At the r2SCAN level, rhombohedral ordered Sr2Ge0.5Si0.5 (R-3m, No. 166) shows a volume per atom of 37.1 A^3/atom.
According to r²SCAN+rVV10, monoclinic Ag3TcBr2Cl6 (C2/m, No. 12) has a volume per atom of 24.0 A^3/atom.
At the r2SCAN level, tetragonal Sc2Ru5GeSi2 (P4/mbm, No. 127) shows a volume per atom of 14.7 A^3/atom.
According to r2SCAN, tetragonal ScRhPdGa (I-4m2, No. 119) has a volume per atom of 15.3 A^3/atom.
At the r2SCAN level, ZrAgAu (P21/m) shows a volume per atom of 18.8 A^3/atom.
According to r2SCAN, tetragonal LaAu3In4 (P4/mmm, No. 123) has a volume per atom of 23.8 A^3/atom.
According to r2SCAN, monoclinic Na3PaSn2S6 (C2/m, No. 12) has a volume per atom of 23.8 A^3/atom.
At the r2SCAN level, K6PuO6 (R-3) shows a volume per atom of 18.7 A^3/atom.
According to r2SCAN, hexagonal PrP3O9·3H2O (P-6, No. 174) has a volume per atom of 10.8 A^3/atom.
At the r2SCAN level, Ra5SrO6 (C2/m) shows a volume per atom of 22.4 A^3/atom.
According to r²SCAN+U, rhombohedral UAmO4 (R-3m, No. 166) has a volume per atom of 13.4 A^3/atom.
At the r2SCAN level, KBaZnF6 (P312) shows a volume per atom of 17.9 A^3/atom.